Calculated properties

- polar o-phase ZrO2 (Pca2_1) doped with Mg on 3.12% of cation sites, with 1.56% of the O sites vacant for charge compensation and a further 3.12% vacant uncompensated, fully relaxed at zero stress, one Zr31MgO61 special quasirandom structure, uniform switching path that exchanges the polar and spacer layers: r²SCAN+rVV10 (remark: not checked against measurements) activation barrier for ferroelectric switching 37.5 meV per formula unit, energy of the polarization-reversed state with respect to the starting state, for a fixed dopant arrangement 29.1 meV per formula unit, spontaneous polarisation along c, taken as half the switched charge 47.2 μC cm⁻²
- gaseous BN, name: boron mononitride: binary-encounter-Bethe (BEB) theory on G0W0 levels//ωB97X-D3(BJ) (remark: this method missed its lab check) total electron-impact ionization cross section at the peak 3.67 Å²
- WSi2 (I4/mmm), free-standing 1.14 nm thick (110) film, 5 atomic layers, with 5.6 F atoms/nm² adsorbed in an ordered layer on the top face, 300 K, current along [1-10]: r2SCAN meta-GGA (remark: not checked against measurements; magnetic here, unlike the bulk, perhaps spuriously; functionals differ widely on its moments) ballistic Landauer conductance per width 5.46 G₀/nm, ballistic conductance per unit cross-sectional area 0.372 ×10¹⁵ S/m², ballistic conductance per area normalized to the bulk value 2.84, conductivity relative to bulk at the same constant relaxation time 1.59, ratio of majority-spin to total ballistic conductance 53 %, G_bal/G_bal,clean along the same crystal direction 0.888
- amorphous mixed oxide of indium, gallium and zinc in the atomic proportions 2:1:1, O atom (bonded to 3 In and 1 Zn; 3.89 Å from the defect) at an O vacancy with one H 2.9 Å away (charge -1; as H on metal; the missing O was bonded to 2 In, 1 Ga and 1 Zn; the metals nearest to the vacant site are Ga at 1.6 Å, In at 1.9 Å, Zn at 2.3 Å, In at 2.3 Å and Zn at 3.0 Å): r2SCAN meta-GGA (remark: such values missed their lab check; a learned potential made the glass; it may ionize in a larger cell; metals trap two of the electrons, and in HSE06 such forms are almost never as stable as charge +1) ¹⁷O QCC (C_Q) -1.52 MHz, EFG asymmetry parameter η 0.74